DFT results

At the LDA level, wurtzite-structure ZnO with 50% of its cation sites occupied by Mg (film orientation (0001), biaxial strain +3%, one Zn24Mg24O48 SQS, switching path: uniform, via layered hexagonal) (remark: the same calculation in r2SCAN+rVV10 missed its lab check; real films switch at far lower fields) shows an intrinsic coercive field from the maximum slope of the switching path, forward of 5.0 MV/cm and an intrinsic coercive field for backward switching, from the steepest slope of the energy path of 5.1 MV/cm. At the r2SCAN level, polar orthorhombic (Pca21) Hf0.5Zr0.5O2 with Y on 6.25% of the cation sites and compensating vacancies on 1.56% of the O sites (stress-free, one quasi-random Hf15Zr15Y2O63 cell, uniform polarization reversal with oxygen crossing the cation planes, through Pbcm) (remark: the same calculation in r2SCAN+rVV10 missed its lab check; real films switch at far lower fields) shows an intrinsic coercive field from the maximum slope of the switching path, forward of 17.8 MV/cm and an intrinsic coercive field for backward switching, from the steepest slope of the energy path of 17.0 MV/cm.